Computed values

Formula  Case  Method  Remark  Result
H-for-O substitution in the TiN(001)/a-ZrO2/TiN(001) stack (excess O: 5.2 nm⁻²)  d = 1.9 Å from the electrode's outermost plane, interface 1, 1 Ti + 2 Zr coordination, 8.6×10¹³ cm^-2  HSE06  one site in one model  number of electrons transferred from the defect to the electrode (Bader) 0.40; net atomic charge of H from Bader analysis -0.62 e
F on O's site in a stack of monoclinic HfO2(010) between TiN(001) electrodes with 3.7 more O per nm²  7.4 Å from the electrode's outer plane at interface 1, in the monoclinic HfO2, at a site bonded to 3 Hf, 9.4×10¹³ per cm²  LAK  one site in one model  number of electrons transferred from the defect to the electrode (Bader) 0.60; net atomic charge of F from Bader analysis -0.82 e